Calculated properties

1. Ag2BiCu4O8 in I4/mmm: r²SCAN magnetic moment 0.07 μB/atom
2. RbAgTe in P4/nmm, #129: HSE06+D3 magnetic moment 0.00 μB/atom